DFT results

NaAuTe [P63/mmc] by r2SCAN + SOC (remark: The undoped crystal's own electrons and holes change the coefficient by 10 μV/K or more up to 10²⁰ per cm³ at 300 K, up to 10²⁰ at 600 K and up to 10²⁰ at 900 K, and the second set's often at heavier doping and lower temperature too. Those values, of which some even have their sign reversed, hang on the overlap, and on giving electrons and holes the same relaxation time. r2SCAN can close a real gap) -> undoped Seebeck coefficient with scattering by density of states (300 K) -104 μV/K, undoped Seebeck coefficient with scattering by density of states (600 K) -93 μV/K, undoped Seebeck coefficient with scattering by density of states (900 K) -80 μV/K
ThAgPO [P4/nmm] by HSE06 + SOC -> undoped Seebeck coefficient with scattering by density of states (300 K) -177 μV/K, undoped Seebeck coefficient with scattering by density of states (600 K) -119 μV/K, undoped Seebeck coefficient with scattering by density of states (900 K) -100 μV/K
HfZnPN [R-3m] by r2SCAN + SOC (remark: The undoped crystal's own electrons and holes change the coefficient by 10 μV/K or more up to 10¹⁹ per cm³ at 600 K and up to 10²⁰ at 900 K, and the second set's often at heavier doping and lower temperature too. Those values hang on the gap, and on giving electrons and holes the same relaxation time. r2SCAN usually makes a gap too narrow. HSE06 gives these bands a gap of 0.78 eV) -> undoped Seebeck coefficient with scattering by density of states (300 K) 538 μV/K, undoped Seebeck coefficient with scattering by density of states (600 K) 272 μV/K, undoped Seebeck coefficient with scattering by density of states (900 K) 188 μV/K
wurtzite CdTe by r2SCAN + SOC (remark: The undoped crystal's own electrons and holes change the coefficient by 10 μV/K or more up to 10¹⁸ per cm³ at 900 K, and the second set's often at heavier doping and lower temperature too. Those values hang on the gap, and on giving electrons and holes the same relaxation time. r2SCAN usually makes a gap too narrow. HSE06 gives these bands a gap of 1.32 eV) -> undoped Seebeck coefficient with scattering by density of states (600 K) -848 μV/K, undoped Seebeck coefficient with scattering by density of states (900 K) -564 μV/K
monoclinic Ca₂GaGeP [P2₁/m, No. 11] by r2SCAN + SOC (remark: The undoped crystal's own electrons and holes change the coefficient by 10 μV/K or more up to 10¹⁹ per cm³ at 300 K, up to 10¹⁹ at 600 K and up to 10²⁰ at 900 K, and the second set's often at heavier doping and lower temperature too. Those values hang on the gap, and on giving electrons and holes the same relaxation time. r2SCAN usually makes a gap too narrow. HSE06 gives these bands a gap of 0.34 eV) -> undoped Seebeck coefficient with scattering by density of states (300 K) 181 μV/K, undoped Seebeck coefficient with scattering by density of states (600 K) 126 μV/K, undoped Seebeck coefficient with scattering by density of states (900 K) 101 μV/K
orthorhombic ordered Hg₀.₂₅Zn₀.₇₅O [Pmn2₁, No. 31] by r2SCAN + SOC (remark: The undoped crystal's own electrons and holes change the coefficient by 10 μV/K or more up to 10¹⁹ per cm³ at 300 K, up to 10²⁰ at 600 K and up to 10²⁰ at 900 K, and the second set's often at heavier doping and lower temperature too. Those values, of which some even have their sign reversed, hang on the gap, and on giving electrons and holes the same relaxation time. r2SCAN usually makes a gap too narrow. HSE06 gives these bands a gap of 1.22 eV) -> undoped Seebeck coefficient with scattering by density of states (300 K) -102 μV/K, undoped Seebeck coefficient with scattering by density of states (600 K) -60 μV/K, undoped Seebeck coefficient with scattering by density of states (900 K) -49 μV/K
loellingite FeAs₂ by r2SCAN + SOC (remark: The undoped crystal's own electrons and holes change the coefficient by 10 μV/K or more up to 10¹⁹ per cm³ at 600 K and up to 10²⁰ at 900 K, and the second set's often at heavier doping and lower temperature too. Those values, of which some even have their sign reversed, hang on the gap, and on giving electrons and holes the same relaxation time. r2SCAN usually makes a gap too narrow. HSE06 gives these bands a gap of 1.29 eV) -> undoped Seebeck coefficient with scattering by density of states (300 K) -647 μV/K, undoped Seebeck coefficient with scattering by density of states (600 K) -378 μV/K, undoped Seebeck coefficient with scattering by density of states (900 K) -270 μV/K
orthorhombic BaCu₂SnSe₄ [Ama2, No. 40] by r2SCAN + SOC (remark: The undoped crystal's own electrons and holes change the coefficient by 10 μV/K or more up to 10¹⁹ per cm³ at 900 K, and the second set's often at heavier doping and lower temperature too. Those values, of which some even have their sign reversed, hang on the gap, and on giving electrons and holes the same relaxation time. r2SCAN usually makes a gap too narrow. HSE06 gives these bands a gap of 1.50 eV) -> undoped Seebeck coefficient with scattering by density of states (600 K) -634 μV/K, undoped Seebeck coefficient with scattering by density of states (900 K) -416 μV/K
triclinic Ag₆SeSF₂ [P1, No. 1] by r2SCAN + SOC (remark: The undoped crystal's own electrons and holes change the coefficient by 10 μV/K or more up to 10¹⁸ per cm³ at 600 K and up to 10¹⁹ at 900 K, and the second set's often at heavier doping and lower temperature too. Those values, of which some even have their sign reversed, hang on the gap, and on giving electrons and holes the same relaxation time. r2SCAN usually makes a gap too narrow. HSE06 gives these bands a gap of 1.28 eV) -> undoped Seebeck coefficient with scattering by density of states (600 K) -579 μV/K, undoped Seebeck coefficient with scattering by density of states (900 K) -403 μV/K
trigonal SrMg₂As₂ [P3̄m1, No. 164] by HSE06 + SOC -> undoped Seebeck coefficient with scattering by density of states (900 K) -160 μV/K
monoclinic In₂F₃ [C2/m, No. 12] by HSE06 + SOC -> undoped Seebeck coefficient with scattering by density of states (900 K) -604 μV/K
P-AuBr by r2SCAN + SOC -> undoped Seebeck coefficient with scattering by density of states (900 K) -492 μV/K